Calculated properties

compound; space group; case; method; remark; result
In-Ga-Zn oxide (amorphous, 1:1:4 metal atomic ratio); -; "Zn atom (neighbours O at 1.94, 1.95 and 2.06 Å; nearest metal Zn at 2.71 Å; 1.71 Å from the defect) at an O vacancy (charge +1; the missing O was bonded to 1 In and 2 Zn; nearest metals Zn at 1.6 Å, Zn at 1.7 Å, Zn at 2.7 Å, In at 3.0 Å and In at 3.1 Å)"; LAK on r2SCAN geometries; "not checked against measurements; a learned potential made the glass; it may ionize in a larger cell; the isotropic part lacks core polarization; this form is never the stable one in HSE06"; "a_iso(⁶⁷Zn) 222 MHz; ⁶⁷Zn HFC tensor principal value of least magnitude 210 MHz; ⁶⁷Zn hyperfine principal value (intermediate in magnitude) 216 MHz; ⁶⁷Zn HFC tensor principal value of greatest magnitude 241 MHz"
W(110) without adsorbates; -; one impact of a neutral 50 eV Ar atom, projectile launched perpendicular to the surface, aimed to miss top-layer tungsten by 0.87 Å and tungsten 2.1 Å deep by 0.84 Å, 0 K substrate, depths taken from the highest host atom, negative above it; r2SCAN molecular dynamics; one trajectory, not a mean; "depth of the impinging particle after 0.8 fs of simulation time -4.17 angstrom; depth of the impinging particle after 5 fs of simulation time -3.52 angstrom; depth of the impinging particle after 9.2 fs of simulation time -2.87 angstrom; depth of the impinging particle after 13.4 fs of simulation time -2.22 angstrom; depth of the impinging particle after 17.7 fs of simulation time -1.57 angstrom; depth of the impinging particle after 22.9 fs of simulation time -0.98 angstrom"
NiAl; Pm-3m; in shear on (123) along [-1-11], other stresses relaxed; DFT-PBEsol; -; "true shear stress τ at γ = 42% 8.33 GPa; true shear stress τ at γ = 45.5% 8.05 GPa"
(101)-oriented alpha-cristobalite SiO2 with 4.9 Q3 Si-OH surface sites per nm²; -; band of the O-H stretch of weakly hydrogen-bonded OH bonded to Si (one mode per cell) at the reacting site before the step O-H* + Si(nPr)Cl3 → O-SiCl3* + C3H8, 1.6 nm² surface cell; DFT-PBEsol; such values missed their lab check in r2SCAN+rVV10; harmonic vibrational frequency 3493 cm^-1
a-Ta2O5 (4.7 OH/nm²); -; reaction O-H* + MoO2(acac)2 → O-MoO(OH)(acac)2* (MoO2(acac)2 = bis(acetylacetonato)dioxomolybdenum), surface cell area 1.27 nm²; ωB97M-V//r2SCAN+rVV10; "r2SCAN+rVV10 missed its lab check on barriers; one patch of a glass that a learned potential made; the slab has a lower form"; "activation energy E_a referenced to the adsorbed state 1.27 eV; apparent activation energy relative to the separated reactants -0.66 eV"
WSi2; -; [001] step on the (110) surface, C11b structure, unreconstructed, one layer high, from the vicinal (530) surface with terraces 9.1 Å wide, mean over the Si atoms with 8 neighbours within 3.13 Å; DFT-PBEsol; -; "z − z_bulk (z along the outward normal of the vicinal surface) 0.01 angstrom; average bond length change relative to bulk -0.1 %"
BCl3 adsorbed on the clean Pd(111) surface; -; undissociated, 0.95 molecules/nm²; vdW-DF2; the same calculation in r2SCAN+rVV10 missed its lab check; adsorption energy (negative if bound) -0.60 eV
gas-phase dissociative ionization e⁻ + SeH(iPr) → SeH + iPr⁺ + 2 e⁻; -; -; r2SCAN-D4//ωB97X-D3(BJ); not checked against measurements; 0 K thermochemical threshold energy 9.78 eV
C_Si defect near the polar-face SiO2/4H-SiC interface; -; 0.8 Å into the 4H-SiC from interface 1, the Si face, (0001), of 4H-SiC against SiO2, at a site bonded to 3 C + 1 O; DFT-HSE06; "one site in one model; a metastable level; includes a wider rearrangement of the stack; its depth differs with its charge; this method missed its lab check; includes rebonding"; "vertical transition level for charge +2 to +1 above the VBM of 4H-SiC 1.97 eV; E_rel (q: +2 → +1, after the vertical transition) 1.13 eV; ΔQ = (Σ m_i ΔR_i²)^½ between charge states +2 and +1 5.3 amu^½ Å"
Co(cyclo[CCHCHCHCH])(CO)2 adsorbed on Si-terminated CoSi2(111) precovered with 1.3 Co(Cp) per nm²; -; supercell area of 1.49 nm²; RPBE//rev-vdW-DF2; "the same calculation in rev-vdW-DF2 missed its lab check on clean surfaces; an adsorbed state may be short-lived"; ΔE_ads relative to the clean surface (positive = weaker adsorption) 0.33 eV
gaseous AlMe(NH2)2; -; name: diamido(methyl)aluminium; ωB97M-V//ωB97X-D3(BJ); -; "N(2p) character of the hole left by vertical ionisation 99 %; r_rms (ionized orbital, vertical ionization) 1.9 angstrom"
Chevrel-phase TlMo6Se8; -; r2SCAN-relaxed structure; HSE06 + Boltzmann transport with a constant relaxation time; "the same calculation in r2SCAN missed its lab check on Hall coefficients for a constant mean free path; a component's sign depends on the scattering that is assumed"; "normal Hall coefficient at 295 K (low field along a, negative for n-type conduction) 7.93 ×10⁻¹⁰ m³/C; low-field ordinary Hall coefficient R_H at 295 K for B ∥ c 13.6 ×10⁻¹⁰ m³/C; ordinary Hall effect (OHE) coefficient averaged over orientations at 295 K (weak field, negative for electrons) 9.82 ×10⁻¹⁰ m³/C"
Si at the Ir Σ11 (113) symmetric tilt GB with [1-10] tilt axis (fcc); -; 1 solute atom per 0.86 nm²; DFT-PBEsol; only its sign in r2SCAN was checked against measurements; Rice-Wang ΔW_sep per solute, most favorable free-surface site on either side of the fracture (< 0 embrittling) -1.33 eV
gas-phase dissociative ionization e⁻ + Zr(vinyl)4 → Zr(vinyl)3⁺ (rearranged) + C2H3 + 2 e⁻; -; -; ωB97M-V//ωB97X-D3(BJ); not checked against measurements; 0 K thermochemical threshold energy 8.91 eV
alpha-Al2O3; -; Na incorporated on the Al sublattice (Na_Al), ground-state structure at each charge state q; DFT-HSE06; not checked against measurements; "change in defect formation energy at -1.5% volumetric strain under hydrostatic deformation, charge state -2, Fermi level at the VBM 239 meV; change in defect formation energy at +1.5% volumetric strain under hydrostatic deformation, charge state -2, Fermi level at the VBM -239 meV; formation enthalpy change of the defect in charge state -2 with -2% equibiaxial strain in the (001) plane, Fermi energy at the valence-band edge 418 meV; formation enthalpy change of the defect in charge state -2 with +2% equibiaxial strain in the (001) plane, Fermi energy at the valence-band edge -882 meV; formation energy at -1% strain under [100] uniaxial stress relative to the unstrained crystal, charge state -2, energetically most favourable orientation, Fermi level at the valence band maximum 72 meV; formation energy at +1% strain under [100] uniaxial stress relative to the unstrained crystal, charge state -2, energetically most favourable orientation, Fermi level at the valence band maximum -157 meV"
hafnon (HfSiO4); -; vacancy on the Hf sublattice (V_Hf), total magnetic moment 1 μB for q = -1 and 0 μB for q = -2; DD-r2SCAN; "one charge is never the lowest (negative U); the carrier changes its orbital on the way; such barriers missed their lab check, and real ones can be far lower"; Marcus hole-capture barrier, q = -2 0.12 eV